Simulation summary

Be2SSe (P-4m2), P substituting for S, 1 in 16 by LDA (remark: doubtful: the moment doesn't fit the electron count, so bands are partly filled on this k-mesh) => theoretical largest gap near E_F 1.958 eV, theoretical occupied-unoccupied gap 0.000 eV
chalcopyrite copper gallium ditelluride (#122) by GW (G0W0@r²SCAN) => theoretical largest gap near E_F 1.001 eV, theoretical occupied-unoccupied gap 1.001 eV [measured: band gap = 1.24 eV (chalcopyrite)]
titanite-type CaGe2O5 (#15), vanadium substituting for calcium, 1 out of 4 by r²SCAN+D3(BJ)-ATM => theoretical largest gap near E_F 2.620 eV, theoretical occupied-unoccupied gap 0.528 eV
1T-hafnium(IV) sulfide (#164), tellurium substituting for hafnium, 1 out of 9 by HSE06 => theoretical largest gap near E_F 2.085 eV, theoretical occupied-unoccupied gap 2.085 eV [measured: undoped HfS2 (P-3m1): band gap = 2.0 eV (indirect)]